Computed values

At the r2SCAN level, Ta₄NiB (P4/mcc) shows a width of the energy range where the principal components of Re ε differ in sign of 0.00 eV and a ⟨ε2^inter⟩ (800–2500 nm) of 54.
According to r2SCAN, Mg₂Ni₃Zn (R3̄m) has a width of the energy range where the principal components of Re ε differ in sign of 0.00 eV and a ⟨ε2^inter⟩ (800–2500 nm) of 45.
At the r2SCAN level, LaY3B24 (Cmmm) shows a width of the energy range where the principal components of Re ε differ in sign of 0.00 eV and a ⟨ε2^inter⟩ (800–2500 nm) of 5.2.
At the r2SCAN level, Pt3In (P63/mmc) shows a width of the energy range where the principal components of Re ε differ in sign of 0.00 eV and a ⟨ε2^inter⟩ (800–2500 nm) of 48.
According to r2SCAN, AgIn₂Sn (P4/mmm) has a width of the energy range where the principal components of Re ε differ in sign of 0.00 eV and a ⟨ε2^inter⟩ (800–2500 nm) of 69.
At the r2SCAN level, Mg₄AuIn (Pmmm) shows a width of the energy range where the principal components of Re ε differ in sign of 0.00 eV and a ⟨ε2^inter⟩ (800–2500 nm) of 26.
According to r2SCAN, CaZn₄ (I4/mmm) has a width of the energy range where the principal components of Re ε differ in sign of 0.00 eV and a ⟨ε2^inter⟩ (800–2500 nm) of 27.
According to r2SCAN, Y₃Ir₂Si₄ (C2/m) has a width of the energy range where the principal components of Re ε differ in sign of 0.00 eV and a ⟨ε2^inter⟩ (800–2500 nm) of 30.
At the r2SCAN level, Ba3In2Sn2 (Immm) shows a width of the energy range where the principal components of Re ε differ in sign of 0.26 eV and a ⟨ε2^inter⟩ (800–2500 nm) of 11.
At the r2SCAN level, Y₄NiRh₃ (Pmmm) shows a width of the energy range where the principal components of Re ε differ in sign of 0.00 eV and a ⟨ε2^inter⟩ (800–2500 nm) of 32.
At the r2SCAN level, SrPdAl₉ (P6₃/mmc) shows a width of the energy range where the principal components of Re ε differ in sign of 0.00 eV and a ⟨ε2^inter⟩ (800–2500 nm) of 61.
At the r2SCAN level, PtIn₃Ga₃Ge₂ (P6̄2m) shows a width of the energy range where the principal components of Re ε differ in sign of 0.00 eV and a ⟨ε2^inter⟩ (800–2500 nm) of 88.